Calculated properties

## tetragonal Ga₃CdBa (I-4m2)
DFT-HSE06 results
lowest zone-centre optic mode frequency (negative when imaginary): 63.92 1/cm

## GaAl2B2N5 (Imm2)
PET-OMAD-S (machine-learned potential) results
lowest zone-centre optic mode frequency (negative when imaginary): 150.8 1/cm
directionally averaged lattice thermal conductivity κL at 300 K: 73.45 W/m-K
κl,avg (300 K, no isotope scattering): 76.72 W/m-K

## hexagonal PdSrP (P6₃/mmc)
DFT-PBEsol results
lowest zone-centre optic mode frequency (negative when imaginary): 74.47 1/cm

## Ge2Si (I4/mcm)
DFT-PBEsol results
lowest zone-centre optic mode frequency (negative when imaginary): -54.04 1/cm

## HP1-SiS2 (P21/c), at 8 GPa
DFT (LDA) results
lowest zone-centre optic mode frequency (negative when imaginary): 96.20 1/cm

## Bi2Se2Te (Immm)
DFT-PBEsol results
lowest zone-centre optic mode frequency (negative when imaginary): -27.21 1/cm

## rhombohedral InTe (R3m), (0001) biaxial strain, ε∥ = -4.5%, ε⊥ = 0
PET-MAD-S 1.6+D3(BJ) (machine-learned potential) results
lowest zone-centre optic mode frequency (negative when imaginary): 34.32 1/cm

## PbMgBiH (P4/nmm), on the lattice of BaMgBiH
SevenNet-l3i5 (machine-learned potential) results
lowest zone-centre optic mode frequency (negative when imaginary): -481.7 1/cm

## Hf2Ti2O (P-3m1)
HSEsol results
lowest zone-centre optic mode frequency (negative when imaginary): 80.88 1/cm

## cubic AlNiRuMo (F-43m), cell parameters taken from TiRuNiAl
PET-OMat-S (machine-learned potential) results
lowest zone-centre optic mode frequency (negative when imaginary): 118.8 1/cm

## orthorhombic LaYO3 (Pnma), -2.4% biaxial strain in the (001) plane
DFT-PBEsol results
lowest zone-centre optic mode frequency (negative when imaginary): 32.39 1/cm
average electronic part of the relative permittivity: 4.695
directionally averaged long-wavelength refractive index: 2.167

## tetragonal OsSc₂In₃ (P4/mmm)
DFT-PBEsol results
lowest zone-centre optic mode frequency (negative when imaginary): 18.44 1/cm

## rhombohedral PtSe (R3m), +3% biaxial strain parallel to (0001)
PET-OMAD-S (machine-learned potential) results
lowest zone-centre optic mode frequency (negative when imaginary): 71.83 1/cm

## cubic AlIrZrMg (F-43m)
PET-OMat-S (machine-learned potential) results
lowest zone-centre optic mode frequency (negative when imaginary): 144.5 1/cm
directionally averaged lattice thermal conductivity κL at 300 K: 5.388 W/m-K
κl,avg (300 K, no isotope scattering): 5.446 W/m-K

## orthorhombic AuNiRuV (Pmmm), cell parameters taken from VRuPtAu
PET-OMat-S (machine-learned potential) results
lowest zone-centre optic mode frequency (negative when imaginary): -114.8 1/cm

## orthorhombic Bi₂Sr₂O₇ (Imma), -2.4% [001] uniaxial strain
DFT-r2SCAN results
lowest zone-centre optic mode frequency (negative when imaginary): 50.82 1/cm

## Mg4CdO5 (C2/m)
DFT-PBEsol results
lowest zone-centre optic mode frequency (negative when imaginary): 131.7 1/cm
average electronic part of the relative permittivity: 3.723
directionally averaged lattice thermal conductivity κL at 300 K: 7.996 W/m-K
κl,avg (300 K, no isotope scattering): 8.186 W/m-K
directionally averaged long-wavelength refractive index: 1.929

## trigonal InLiCs₂F₆ (P-3m1), +2.25% [11-20]/[0001] shear strain
DFT-PBEsol results
lowest zone-centre optic mode frequency (negative when imaginary): 39.51 1/cm

## ramsdellite TiO₂, +1.2% biaxial strain parallel to (100)
DFT-PBEsol results
lowest zone-centre optic mode frequency (negative when imaginary): 50.34 1/cm
average electronic part of the relative permittivity: 6.304
directionally averaged long-wavelength refractive index: 2.511
expt.: unstrained TiO2 (anatase, I41/amd): refractive index = 2.6 (at 589 nm, single value); unstrained TiO2 (rutile, P42/mnm): electronic permittivity = 7.33 (low temperature)

## rhombohedral Ca₂BN₂Cl (R-3m)
PET-OMAD-S (machine-learned potential) results
lowest zone-centre optic mode frequency (negative when imaginary): 69.56 1/cm
directionally averaged lattice thermal conductivity κL at 300 K: 7.057 W/m-K
phonon thermal conductivity perpendicular to the c-axis at 300 K: 8.240 W/m-K
c-axis phonon thermal conductivity κph at T = 300 K: 4.692 W/m-K
κl,avg (300 K, no isotope scattering): 7.284 W/m-K

## TiAgInSn (Pmmm)
DFT-PBEsol results
lowest zone-centre optic mode frequency (negative when imaginary): 88.95 1/cm
e-ph coupling constant: 0.338
electron mean free path (EMFP) at 300 K: 8.767 nm

## rhombohedral Th₃As₄ (R-3m)
DFT-PBEsol results
lowest zone-centre optic mode frequency (negative when imaginary): 56.59 1/cm

## orthorhombic SnZnCu₂Se₂Te₂ (Fmm2)
PET-OMAD-S (machine-learned potential) results
lowest zone-centre optic mode frequency (negative when imaginary): 50.70 1/cm
directionally averaged lattice thermal conductivity κL at 300 K: 5.910 W/m-K
κl,avg (300 K, no isotope scattering): 6.007 W/m-K

## trigonal Mn₂SrAs₂ (P-3m1)
DFT-HSE06 results
remark: not the ground state; doubtful: it relaxed to a cell whose proportions differ from the given one's by over 8%
lowest zone-centre optic mode frequency (negative when imaginary): 90.98 1/cm

## orthorhombic AlPd₂La (Pmmn)
PET-OMat-S (machine-learned potential) results
lowest zone-centre optic mode frequency (negative when imaginary): 67.21 1/cm

## orthorhombic MoLaN₃ (Ama2)
DFT-HSE06 results
lowest zone-centre optic mode frequency (negative when imaginary): 47.22 1/cm

## tetragonal RbCsH₂I₄ (I422)
PET-MAD-S 1.6 (machine-learned potential) results
lowest zone-centre optic mode frequency (negative when imaginary): 24.11 1/cm

## GeO2 (I41/amd)
AM05 results
lowest zone-centre optic mode frequency (negative when imaginary): 190.6 1/cm

## Hg4SSe2Te (R3m)
Stillinger-Weber (force field) results
lowest zone-centre optic mode frequency (negative when imaginary): 30.22 1/cm

## rhombohedral Ga₂Tl₂Se₃Te (R3m)
BEEF-vdW results
lowest zone-centre optic mode frequency (negative when imaginary): 12.31 1/cm

## trigonal InBaGeH (P3m1)
SevenNet-0 (machine-learned potential) results
lowest zone-centre optic mode frequency (negative when imaginary): 54.13 1/cm

## hexagonal ZnSrOTe (P6₃mc)
MACE-MPA-0 (machine-learned potential) results
lowest zone-centre optic mode frequency (negative when imaginary): 33.69 1/cm